rSCAN predicts that BaZn [Pm$\bar{3}$m] has a V/N of 34 Å³/atom.
PBE predicts that NaCl-type ZrB [Fm$\bar{3}$m] (on the lattice of ZrC) has a calculated E$_g$ of 0.0 eV. Measurements on unstrained ZrB (cubic, Fm-3m) find a band gap of 0 eV (a metal, no gap).